Simulation summary

According to r2SCAN meta-GGA, CuBS2 (I-42d) has a B_0 of 123 GPa.

According to r2SCAN meta-GGA, Pt2CdZnGa2 (P4/nmm) has a B_0 of 116 GPa.